DFT results

Within HSE06, Pd on Hf's site in monoclinic HfO2 (space group P21/c) (charge +1, spin 1/2, about C1 symmetry, nucleus: Hf with 7 O at 2.04 to 2.32 Å, 2.32 Å from the atom with the most spin) (remark: hardly checked against measurements for such a metal; the isotropic part lacks core polarization) is found to have a ¹⁷⁷Hf principal hyperfine coupling constant (smallest in magnitude) of -11.0 MHz, a ¹⁷⁷Hf principal hyperfine coupling constant (middle by magnitude) of -11.7 MHz and a principal component of A(¹⁷⁷Hf) with the largest absolute value of -13.2 MHz.